Simulation summary

an O vacancy near the a-Al<sub>2</sub>O<sub>3</sub>/ZnO(11-20) interface (1.7 Å from interface 1 in a-Al<sub>2</sub>O<sub>3</sub>, coordinated by 3 Al) was studied in DFT-r2SCAN (remark: one site in one model; one charge is only metastable; a nearby site is lower; a lower state of another sort isn't counted; a lower structure may be missing; the same calculation in HSE06 missed its lab check), where its thermodynamic charge transition level ε(+2/+1) referenced to the ZnO valence band maximum equals 2.68 eV and its thermodynamic charge transition level ε(+2/0) referenced to the ZnO valence band maximum equals 2.29 eV.